First-principles data

| compound | symmetry | system | method | ΔEQ(Au) [mm/s] | Vzz at the Au nucleus [×10²¹ V/m²] | EFG asymmetry parameter η at the Au site |
|---|---|---|---|---|---|---|
| Au1 Rh1 Ta1 Zn1 | P4mm, no. 99 | 197Au Mössbauer spectrum | DFT-r2SCAN | -0.91 | -8.57 | 0.00 |